1. NH2 on Rh(111) with 2.0 preadsorbed CH2CHCH2 per nm², in-plane cell area 1.01 nm²: rev-vdW-DF2 shortest adsorbate-to-substrate N–Rh bond distance 2.06 Å, N–H bond distance in the adsorbate 1.02 Å